## Ba3Au3Ag2 [Cmcm], (010) slab, thickness t = 11.6 Å
DFT (PBEsol) results
density of states within about 0.2 eV of the Fermi level: 0.483 states/eV per atom

## SrNiAl2 [Cmcm]
HLE17 results
density of states within about 0.2 eV of the Fermi level: 0.448 states/eV per atom

## TaIrSi [Pnma]
HSE06 hybrid DFT results
density of states within about 0.4 eV of the Fermi level: 0.174 states/eV per atom

## ZrTiSnS6, Br atom occupying a S lattice site (BrS) (site 1 of 2) in a sheet, 1-in-24 replacement
r2SCAN meta-GGA results
work function: 5.83 eV

## Sr2Au3Ga [Pmm2], Al atom occupying a Ga lattice site (AlGa), 1-in-4 replacement
DFT (PBEsol) results
density of states within about 0.4 eV of the Fermi level: 0.520 states/eV per atom

## Zr4TaN4 [I4/m], (001) surface, 6.9 Å film
PET-MAD-S 1.6 (machine-learned potential) results
surface energy: 1.76 J/m2

## Zr4AlFe15Au4 [R3m]
DFT-LDA results
density of states within about 0.4 eV of the Fermi level: 0.943 states/eV per atom
spin polarisation near the Fermi level: -37.88 %
largest spin moment on one atom: 2.068 μB

## ordered GaSe0.75S0.25 [C2/m], nanosheet, 1-layer slab
rVV10 results
remark: doubtful
electron affinity: 4.24 eV